{"compound": "FeSi-type RuSi", "space_group": "P213", "system": "neutral Si vacancy, 32-atom cell, Ru-rich", "method": "DFT-LDA", "E_f [eV]": 1.83}
{"compound": "rhombohedral antimony(III) telluride", "space_group": "R-3m, #166", "system": "neutral antimony antisite on the tellurium site (6-fold site), under +2% of biaxial strain in the (0001) plane, 35-atom cell, Te-rich", "method": "r2SCAN+rVV10", "remark": "doubtful: it includes the strain energy of another functional's geometry", "E_f [eV]": 1.12}
{"compound": "ordered AlP0.5As0.5", "space_group": "R3m, #160", "system": "neutral interstitial phosphorus, under -1% of biaxial strain in the (0001) plane ({111} on the underlying cubic axes), 28-atom cell, from the pure elements", "method": "DFT-LDA", "remark": "doubtful: it includes the strain energy of another functional's geometry", "E_f [eV]": 2.94}
{"compound": "B27 titanium monosilicide", "system": "neutral interstitial hydrogen, 32-atom cell, Si-rich", "method": "PW91", "remark": "doubtful: it includes the strain energy of another functional's geometry", "E_f [eV]": 0.22}
{"compound": "GaInO6Sc2", "space_group": "P-3m1, #164", "system": "neutral interstitial gallium, 30-atom cell, from the pure elements", "method": "GGA-PBE", "remark": "doubtful", "E_f [eV]": 1.29}
{"compound": "In2AlN3", "space_group": "Cmc21", "system": "neutral Al interstitial, 36-atom cell, from the pure elements", "method": "DFT-LDA", "remark": "doubtful: it includes the strain energy of another functional's geometry", "E_f [eV]": 4.10}
{"compound": "Al2GaInSe6", "space_group": "R3, #146", "system": "neutral vacancy on the selenium sublattice (site 1 of 2), 30-atom cell, from the pure elements", "method": "PBE+D3(BJ)", "remark": "doubtful: it includes the strain energy of another functional's geometry", "E_f [eV]": 2.05}
{"compound": "TiRuIrAl", "space_group": "Cmm2", "system": "neutral Ir-on-Ti antisite, under +3.6% of biaxial strain in the (110) plane, 32-atom cell, from the pure elements", "method": "SevenNet-l3i5 (machine-learned potential)", "E_f [eV]": 1.66}
{"compound": "NbO8Zr3", "space_group": "Pmm2, #25", "system": "neutral vacancy on the zirconium sublattice (site 1 of 2), 24-atom cell, from the pure elements", "method": "SevenNet-0 (machine-learned potential)", "E_f [eV]": 8.49}
{"compound": "C15 TaV2", "system": "neutral vacancy on the vanadium sublattice, 24-atom cell, V-rich", "method": "GGA-PBE", "E_f [eV]": 2.56}
{"compound": "C3GeSi4", "space_group": "P63mc, #186", "system": "neutral vacancy on the silicon sublattice (site 1 of 2), 32-atom cell, from the pure elements", "method": "GGA-PBEsol", "E_f [eV]": 4.03}
{"compound": "platinum (Pt)", "space_group": "R-3m, #166", "system": "neutral interstitial carbon, under +2.4% of biaxial strain in the (111) plane, 27-atom cell, from the pure elements", "method": "GGA-PBE", "remark": "doubtful: it includes the strain energy of another functional's geometry", "E_f [eV]": 2.33}
{"compound": "MoNiP", "space_group": "P-62m, #189", "system": "neutral vacancy on the phosphorus sublattice (3-fold site), 27-atom cell, from the pure elements", "method": "r2SCAN+SOC", "remark": "doubtful: it includes the strain energy of another functional's geometry", "E_f [eV]": 2.93}
{"compound": "Ga2Al2As3Sb", "space_group": "R3m", "system": "neutral As vacancy (next to 4 Al), 32-atom cell, from the pure elements", "method": "WC", "remark": "doubtful: it includes the strain energy of another functional's geometry", "E_f [eV]": 3.50}
{"compound": "YInN2", "space_group": "P4/mmm", "system": "neutral Y interstitial, 32-atom cell, from the pure elements", "method": "rev-vdW-DF2", "remark": "doubtful: it includes the strain energy of another functional's geometry", "E_f [eV]": 2.07}
{"compound": "B2Ga4P5Sb", "space_group": "P3m1, #156", "system": "neutral vacancy on the gallium sublattice (site 1 of 4), 36-atom cell, from the pure elements", "method": "PET-OMAD-S (machine-learned potential)", "E_f [eV]": 2.31}